Computed values

titanium bismuth nitride Ti6Bi2N (P-3m1), O_i^0 center, 27-atom simulation cell, with respect to the elemental phases by PBEsol -> defect formation enthalpy ΔHf -4.21 eV
hafnium zirconium tin selenide Hf2ZrSnSe8 (P2/m), Li_i^0 center, 24-atom simulation cell by r²SCAN+D3(BJ) -> D(E) averaged from about 0.4 eV below to about 0.4 eV above EF 0.169 states/eV per atom
(100) intermetallic V5W2Cr surface (I4/mmm), film 10.6 angstroms in thickness by r2SCAN -> calculated E_gap 0.00 eV
palladium platinum antimonide PdPt2Sb2 (R-3m), (10-11) facet, film 10.3 angstroms in thickness by r2SCAN (remark: doubtful) -> D(E) averaged from about 0.2 eV below to about 0.2 eV above EF 0.373 states/eV per atom
Cu2HgSiSSe3 (Cm), (010) surface, 8.0 Å film by r2SCAN -> E_vac − E_VBM 5.78 eV
Heusler MnCo2Si, Ag_Si center, substitution level 1/8 by PBEsol+DMFT -> largest persistent d-electron local moment in the paramagnet 3.376 μ_B, largest equal-time local magnetic moment of any d shell 3.562 μ_B
scandium ruthenium germanide Sc4Ru7Ge6 (Im-3m), Mn_Ru center (6-fold site), substitution level 1/14 by MVS -> D(E) averaged from about 0.4 eV below to about 0.4 eV above EF 0.686 states/eV per atom, degree of spin polarisation around EF 4.17 %, maximum spin magnetic moment on a single atom 3.319 μ_B
MgCd2S2Te (Cm) by SevenNet-0 (machine-learned potential) -> bulk modulus K 44 GPa
Nb2GaC MAX phase (P63/mmc), Mn_Nb center, substitution level 1/16 by EV93 -> D(E) averaged from about 0.4 eV below to about 0.4 eV above EF 0.416 states/eV per atom, degree of spin polarisation around EF 1.83 %, total spin magnetic moment of the cell 2.163 μ_B, maximum spin magnetic moment on a single atom 2.386 μ_B
zinc-blende SiGe (F-43m), V substituting for Si, 1 in 27 by HSE03 -> calculated width of the largest electronic gap close to EF 0.817 eV [lab value: Si0.5Ge0.5 (alloy, amorphous): optical gap 1.43 eV (film, hydrogenated a-Si,Ge:H, about 50 at.% Ge, magnetron sputtered, Tauc plot)]
(001) intermetallic Ti5TaRu6 surface (Immm), film 6.5 angstroms in thickness by r2SCAN -> calculated E_gap 0.00 eV
HgPH3 (P21/m), 2D sheet, thickness of 3 layers by HSE06 -> electron affinity (EA) 2.60 eV